Calculations on the gas-phase formation of SiBr₃SiCl₃ and SiBrCl₃ from SiBr₄ and Si₂Cl₆ by silylation with ωB97M-V//ωB97X-D3(BJ) yield an Eckart tunneling coefficient of the highest-lying transition state at 100 °C of 1, an Eckart tunneling coefficient of the highest-lying transition state at 200 °C of 1, an Eckart tunneling coefficient of the highest-lying transition state at 300 °C of 1 and an Eckart tunneling coefficient of the highest-lying transition state at 400 °C of 1.
Calculations on the protonolysis reaction BCl(OH)₂(g) + H₂O(g) → B(OH)₃(g) + HCl(g) with ωB97M-V//ωB97X-D3(BJ) yield an Eckart tunneling coefficient of the highest-lying transition state at 100 °C of 1.2, an Eckart tunneling coefficient of the highest-lying transition state at 200 °C of 1.1, an Eckart tunneling coefficient of the highest-lying transition state at 300 °C of 1.1 and an Eckart tunneling coefficient of the highest-lying transition state at 400 °C of 1.
Calculations on the gas-phase protolysis Ga(C2H5)3 + CH3SH → Ga(C2H5)2(CH3S) + C2H6 with ωB97M-V//ωB97X-D3(BJ) yield an Eckart tunneling coefficient of the highest-lying transition state at 100 °C of 2.9, an Eckart tunneling coefficient of the highest-lying transition state at 200 °C of 1.9, an Eckart tunneling coefficient of the highest-lying transition state at 300 °C of 1.5 and an Eckart tunneling coefficient of the highest-lying transition state at 400 °C of 1.4.
With ωB97M-V//ωB97X-D3(BJ), we obtain for the gas-phase protolysis TaH3Cp2 + CH3C(O)OH → TaH2(CH3C(O)O)Cp2 + H2 an Eckart tunneling coefficient of the highest-lying transition state at 100 °C of 1.2, an Eckart tunneling coefficient of the highest-lying transition state at 200 °C of 1.1, an Eckart tunneling coefficient of the highest-lying transition state at 300 °C of 1.1 and an Eckart tunneling coefficient of the highest-lying transition state at 400 °C of 1.1.